{"compound": "Cs2KCoF6", "space_group": "Immm", "method": "r2SCAN+U", "mean Bader charge (Cs) [e]": 0.92, "mean Bader charge (K) [e]": 0.89, "mean Bader charge (Co) [e]": 1.99, "mean Bader charge (F) [e]": -0.79}
{"compound": "perovskite NaSbO3", "method": "HSE", "calculated least direct gap [eV]": 3.02, "calculated band gap with spin-orbit coupling [eV]": 3.03, "calculated least direct gap with spin-orbit coupling [eV]": 3.03, "experiment": "NaSbO3 (ilmenite, R-3): band gap 3.6 eV"}
{"compound": "Ba2Au2Bi3", "space_group": "C2/m", "method": "r2SCAN+rVV10", "plasma frequency [eV]": 3.08, "rms Fermi velocity [×10⁵ m/s]": 5.98, "resistivity times mean free path [×10⁻¹⁶ Ω m²]": 33.1, "lowest plasma frequency [eV]": 2.34, "highest plasma frequency [eV]": 3.69, "resistivity times mean free path along best axis [×10⁻¹⁶ Ω m²]": 24.3}
{"compound": "Na3CoO2", "space_group": "P42/mnm", "method": "HSE", "calculated least direct gap [eV]": 2.68}
{"compound": "Zn4V2O9", "space_group": "P21", "method": "r²SCAN", "elastic constant (C11) [GPa]": 156, "elastic constant (C12) [GPa]": 82.4, "elastic constant (C13) [GPa]": 92.6, "elastic constant (C22) [GPa]": 155, "elastic constant (C23) [GPa]": 87.6, "elastic constant (C33) [GPa]": 180}
{"compound": "Zr3Co2RhGa3", "space_group": "P-62m", "method": "r²SCAN", "resistivity times mean free path along worst axis [×10⁻¹⁶ Ω m²]": 25.9}
{"compound": "Cs2KSnBr6", "space_group": "I4/m", "method": "r2SCAN+rVV10 shifted to the HSE06 gap", "refractive index at long wavelengths": 2.01, "electronic permittivity": 4.03, "refractive index at 589 nm": 1.89, "birefringence at long wavelengths": 0.135, "birefringence at 589 nm": 0.041, "onset of direct absorption at 1 per μm [eV]": 0.87}
{"compound": "Y6GaP2S3", "space_group": "C2/m", "method": "r²SCAN", "absorption of a small sphere in water (400 to 700 nm) [μm²/μm³]": 19, "absorption of a small sphere in water (700 to 1350 nm) [μm²/μm³]": 12}
{"compound": "TaWMn4", "space_group": "F-43m", "method": "r²SCAN", "colour CIELAB (L*)": 82, "colour CIELAB (a*)": -1, "colour CIELAB (b*)": 3, "colour CIELAB (C*)": 3}
{"compound": "NaCdPO4", "space_group": "Pnma", "method": "r²SCAN", "r2SCAN gap without the coupling [eV]": 3.75}
{"compound": "Sc8N5", "space_group": "R-3m", "method": "r²SCAN", "unscreened plasma energy of free electrons [eV]": 3.04, "least unscreened plasma energy over polarisations [eV]": 1.14, "lowest plasmon [eV]": 12.68, "plasmonic quality −ε1/ε2 at 633 nm": 0.04, "sunlight absorbed by an opaque piece [%]": 55, "daylight through a 10 nm film [%]": 57}
{"compound": "C9H9Cl2NO", "space_group": "P-1", "method": "r2SCAN+rVV10", "mean Bader charge (C) [e]": 0.20, "mean Bader charge (H) [e]": 0.07, "mean Bader charge (O) [e]": -1.24, "mean Bader charge (N) [e]": -1.04, "mean Bader charge (Cl) [e]": -0.09}
{"compound": "CuSnTe2", "space_group": "P2/m", "method": "r2SCAN+rVV10", "electrons per atom (filled shells, Cu 3d)": 9.8, "band centre from the Fermi level (filled shells, Cu 3d) [eV]": -2.62, "electrons per atom (filled shells, Sn 5s)": 1.7, "band centre from the Fermi level (filled shells, Sn 5s) [eV]": -6.67, "electrons per atom (filled shells, Sn 5p)": 2.1, "electrons per atom (filled shells, Te 5s)": 1.8}
{"compound": "LuMnF6", "space_group": "I4/mmm", "method": "r2SCAN+U shifted to the HSE06 gap", "refractive index at 589 nm (across c)": 1.49, "refractive index at 589 nm (along c)": 1.42}
{"compound": "LiH2I", "space_group": "Cmcm", "method": "r2SCAN+rVV10", "electron mass within layers [m_e]": 0.45, "electron density of states mass [m_e]": 1.1, "effective density of conduction states at 300 K [per cm³]": 2.7e+19, "distance to the next conduction band [eV]": 0.31, "hole mass [m_e]": 2.2, "hole mass within layers [m_e]": 2.8}
{"compound": "CsAlP2TeS6", "space_group": "C2", "method": "r2SCAN+rVV10", "electrons per atom (filled shells, Te 5p)": 4.0, "band centre from the valence band top (filled shells, Te 5p) [eV]": -2.07, "electrons per atom (filled shells, S 3p)": 4.6, "band centre from the valence band top (filled shells, S 3p) [eV]": -2.53}